DFT results

Nb3W4 (#8) by PET-OMat-S (machine-learned potential) → compression modulus 238 GPa
InAlO3 (Pm-3m) by DFT-PBE → compression modulus 177 GPa
Ag3Ni (#221) by PET-OMat-S (machine-learned potential) → compression modulus 108 GPa
C3NNb4 (#221), on the lattice of Zr4C3N by DFT-PBEsol → compression modulus 168 GPa
CsF6GeRb (#156) by SevenNet-l3i5 (machine-learned potential) → compression modulus 13 GPa
InSr2TlZn4 (#166) by PET-OMAD-S (machine-learned potential) → compression modulus 41 GPa
InN by GFN1-xTB (tight binding) → compression modulus 77 GPa [expt.: bulk modulus 140 GPa (wurtzite, 300 K, adiabatic, derived from measured elastic constants)]
IRb (#194), at 1 GPa, started as P63/mmc by DFT-PBE → compression modulus 14 GPa [expt.: IRb (rocksalt, Fm-3m) at ambient pressure: bulk modulus 10.48 GPa (298 K, isothermal, from compiled elastic constants)]